Calculated properties

Formula  Symmetry  Case  Method  Remark  Result
CaWO4  I41/a  (101) surface, 9.5 Å film  PBEsol  -  ionization potential (IP) 6.14 eV
Sc3Si5  P31m  neutral Si vacancy (3-fold site), 24-atom cell  r²SCAN  -  N(E) within ~0.4 eV of E_F 0.364 states/eV per atom
Hg1 Mg1 Te4 Zn2  Fmm2, #42  -  SG4  -  calculated energy band gap 0.97 eV
Ag1 Cl2 Li1  I-42d, #122  neutral Li-on-Ag antisite defect (Li_{Ag}), supercell of 32 atoms  HSE06  -  calculated width of the largest electronic gap close to E_F 4.279 eV; calculated electronic gap between occupied and empty levels 4.279 eV
Cu1 Ni1 Ti1 W1  P4mm, #99  Pt-for-Cu substitution (Pt_{Cu}), substitution level 1/8  r²SCAN  doubtful  M_tot per cell 6.43 Bohr magnetons
Sc3 Sn5  P-62m, #189  -  OFR2  doubtful: it includes the strain energy of another functional's geometry  enthalpy of formation -0.39 eV/atom
pyrite-type palladium dinitride  -  As-for-N substitution (As_{N}), substitution level 1/32  r2SCAN+D3(BJ)-ATM  doubtful: it includes the strain energy of another functional's geometry  substitution energy 0.56 eV
HgIn4As4Se  R3m  -  PET-OMAD-S (machine-learned potential)  -  V/N 28.4 Å³/atom
Ga2 Pd1 Ru1  P4/mmm, #123  -  HSEsol  -  N(E) within ~0.2 eV of E_F 0.178 states/eV per atom; average v_F 9.648 10⁵ m/s
Pt1 Sr2 Zn1(0 1 0) surface  P2_1/m, #11  thickness t = 4.4 Å  r²SCAN  -  E_surf 0.59 J/m²
L12 FePd3(3 1 1) surface  -  thickness t = 4.6 Å  PBEsol  -  E_surf 1.98 J/m²
filled β-Mn-type Mo3Ni2N  -  O-for-N substitution (O_{N}), substitution level 1/4  r2SCAN+rVV10  doubtful: the average over energy may be far from the value at the Fermi level itself, and can even change the other way  N(E) within ~0.4 eV of E_F 0.568 states/eV per atom
ZrSeHI  R3m  -  PET-MAD-S 1.6+D3(BJ) (machine-learned potential)  -  lowest ω_opt(Γ) (< 0 if imaginary) 105.7 1/cm
Ag1 Sc1 Se4 Zr1  Imma, #74  Te-for-Se substitution (Te_{Se}) (next to 1 Ag, 2 Sc and 1 Zr), substitution level 1/32  HSE12  -  calculated width of the largest electronic gap close to E_F 1.264 eV; calculated electronic gap between occupied and empty levels 1.264 eV
Cd1 S3 Sn2  Imm2, #44  2D form, 2L  rVV10  -  avg. NN distance r_NN 2.658 Å; thickness t measured between outermost atomic centres 13.90 Å; average interlayer distance d 8.435 Å
Ge4 Ni1 Pt5(0 1 0) surface  Amm2, #38  thickness t = 3.5 Å  PBEsol  -  ionization potential (IP) 4.94 eV